Simulation summary

Calculations on a palladium atom occupying a cobalt lattice site (Pd_Co) (next to 3 Co and 5 Ni) in Ni5Co5Y2 (Pmmm, #47) (sublattice concentration 1/10) with HSE03 (remark: doubtful: the cells may be in different spin or electronic states, so their differences needn't come from the stated change) yield a density of states within about 0.4 eV of the Fermi energy of 0.381 states/eV per atom, a spin polarization ratio near the Fermi energy of -28.45 %, a M_tot per cell of 20.93 Bohr magnetons and a maximum site-projected spin moment of 2.164 Bohr magnetons.